Simulation summary

[PBEsol] orthorhombic In3GaP2As2 (#38) (remark: without LO-TO splitting): ω_max(Γ) = 323 1/cm
[PBEsol] trigonal NaInZrF6 (#149), constrained to the NaInTiF6 lattice (remark: without LO-TO splitting): ω_max(Γ) = 568 1/cm
[PBEsol] BaNiO3 (P63mc), -1.5% uniaxial strain along [11-20] (remark: without LO-TO splitting): ω_max(Γ) = 642 1/cm
[PBEsol] tetragonal Zr2IrPtCu2Al2 (#115) (remark: without LO-TO splitting): ω_max(Γ) = 296 1/cm
[PET-MAD-S 1.6 (machine-learned potential)] monoclinic In4Al2NSbAs4 (#6), +1% strain applied along the [100] axis (remark: without LO-TO splitting): ω_max(Γ) = 488 1/cm
[HISS] tetragonal Ti2Rh (#139), ε_biax = -3.6% in the (001) plane, all other strains zero (remark: without LO-TO splitting): ω_max(Γ) = 411 1/cm
[rVV10] α-PbO (remark: without LO-TO splitting): ω_max(Γ) = 386 1/cm
[PBEsol] tetragonal NbTi2Ru (#123) (remark: without LO-TO splitting): ω_max(Γ) = 300 1/cm
[r2SCAN] monoclinic NaYAs2O7 (#5), +2% strain applied along the [100] axis (remark: without LO-TO splitting): ω_max(Γ) = 915 1/cm
[PBEsol] stannite Cu2MnSnSe4 (#121), (001)-plane biaxial strain: -1% (remark: without LO-TO splitting): ω_max(Γ) = 242 1/cm
[PBEsol] rhombohedral Mo3N2 (#166) (remark: without LO-TO splitting): ω_max(Γ) = 600 1/cm
[PET-MAD-S 1.6 (machine-learned potential)] tetragonal Nb4Co3Ir (#139), uniaxially strained by -4.5% along [110], zero transverse strain (remark: without LO-TO splitting): ω_max(Γ) = 309 1/cm